Calculated properties

Crystal & Space group & System & Method & Lowest zone-center optical phonon frequency (negative if imaginary) [cm^-1] \\
\hline
ordered HgS$_{0.5}$Se$_{0.5}$ & P3m1, No. 156 & -3.6% biaxial strain in the (0001) plane, other dimensions held & PET-MAD-S 1.6 (machine-learned potential) & 11.65 \\
Cl$_{6}$Cs$_{2}$HfW & P-3m1, No. 164 & - & PET-MAD-S 1.6 (machine-learned potential) & -63.76 \\
MoSe$_{2}$ & - & isolated sheet, +1% uniaxial strain in its plane, at right angles to a shortest lattice vector & Stillinger-Weber (force field) & 166.5 \\
Cd$_{7}$SSe$_{3}$Te$_{3}$ & Cm, No. 8 & - & PET-OMat-S (machine-learned potential) & -49.77 \\
HgZn6O7 & C2/m & - & MACE-MPA-0 (machine-learned potential) & 13.50 \\
ordered Al$_{0.75}$In$_{0.25}$P & P-43m, No. 215 & - & PBE+D3(BJ) & 90.49 \\
ordered W$_{0.4}$Mo$_{0.6}$ & Fmmm, No. 69 & - & DFT-r2SCAN & 87.94 \\
Cl$_{6}$SnZn & - & isolated sheet, on the lattice of ZnGeCl6 & CHGNet 0.3.0 (machine-learned potential) & 67.66 \\